Simulation summary

Calculations on As₂Ca₂OSr₂ (No. 139) (1 + 1 superlattice) with MACE-MPA-0+D3(BJ) (machine-learned potential) yield a formation energy of -1.7 eV/atom. With r2SCAN, we obtain for ordered Hf₀.₅Ti₀.₅Si (No. 11) a density of states within about 0.4 eV of the Fermi level of 0.328 states/eV per atom. Calculations on HfTiBC (Pmc21) (1 + 1 superlattice) with PBEsol yield a formation energy of -0.7 eV/atom. Calculations on AgPt (No. 123) (1 + 1 superlattice) with PET-OMat-S (machine-learned potential) yield a volume of 17 Å³/atom. With PBEsol, we obtain for In2GaAlAs2P2 (Pm) (4 + 4 superlattice) a mean distance from P to its 4 nearest neighbours of 2.469 Å and a mean distance from As to its 4 nearest neighbours of 2.531 Å. Calculations on SSeTeZn₃ (No. 8) with PET-OMat-S (machine-learned potential) yield a formation energy of -0.6 eV/atom. With PET-OMAD-S (machine-learned potential), we obtain for MgZnHgTe3 (Imm2) a formation energy of -0.4 eV/atom. With PBE, we obtain for SnP (P-3m1) a lattice constant a of 4.164 Å, a lattice constant c of 6.959 Å, a density of 4.758 g/cm³, a mean distance to the nearest neighbour of 2.443 Å and a mean distance from Sn to its 3 nearest neighbours of 2.693 Å. When it is measured, a = 4.392, c = 6.04 Å (hexagonal). When SnP (hexagonal) is measured, the density is 4.98 g/cm³ (298 K).